Calculations on the Sn_Ga–O_As complex in zinc-blende GaAs [F-43m] (charge +1, spin 1/2, about C3v symmetry, nucleus: As with 3 Ga at 2.46 to 2.47 Å and 1 Sn at 2.61 Å, 2.61 Å from the atom with the most spin, mean of 3 alike) with HSE06 hybrid DFT (remark: this charge is never the stable one; the isotropic part lacks core polarization; in a test radical the isotropic part was over 25% off the all-electron value) yield a principal ⁷⁵As hyperfine value (smallest in size) of -13.8 MHz, a principal ⁷⁵As hyperfine value (middle in size) of -19.1 MHz and a principal ⁷⁵As hyperfine value (largest in size) of 76.3 MHz.